Computed values

According to r2SCAN, the (001) surface plane of K2NiF4-type Ba$_{2}$SnO$_{4}$ has an ionization potential of 3.84 eV.